Computed values

Formula & System & Method & Remark & Transition level above valence band of amorphous HfO2 (+2/+1) [eV] \\
\hline
O vacancy whose neighbors include 2 N in place of 2 O, near the interface of a-HfO2 on a-SiO2 & 0.3 Å into the a-HfO2 from interface 1 & HISS & one site in one model; a metastable level in HSE06; involves a charge at which two N have bonded as N2 or its anion; includes a wider rearrangement of the stack; its depth differs with its charge; the same calculation in HSE06 missed its lab check & 1.55 \\